Computed values

amorphous SiO2 surface bearing 4.1 OH groups per nm², reaction O-H* + Ru(EtCp)2 → O-Ru(EtCp)* + EtCpH (Ru(EtCp)2 = bis(ethylcyclopentadienyl)ruthenium) at a full inhibitor layer of methanesulfonic acid (bound by MeSO3H + OH* → CH3SO3* + H2O; 3.4 per nm²), less one molecule per cell,, lateral cell area 1.45 nm², under 10 Pa of gas; transition-state theory on rev-vdW-DF2//r2SCAN+rVV10 (remark: not checked against measurements; from a constrained structure, not a true saddle; one patch of a glass that a learned potential made; the slab has a lower form; with estimated vibrations); log10 of the net rate per site in s⁻¹ at 150 °C, for this reaction in the absence of competing ones -29.2; log10 of the net rate per site in s⁻¹ at 250 °C, for this reaction in the absence of competing ones -24.3; log10 of the net rate per site in s⁻¹ at 350 °C, for this reaction in the absence of competing ones -20.9